Calculated properties

vdW-DF-C09 run on Ge2 Pb3 Si2 Sn1 (C2) (remark: doubtful: it includes the strain energy of another functional's geometry) finished: E_mix (ref. Sn2GeSi and Pb2GeSi, both I212121) = 0.428 meV atom⁻¹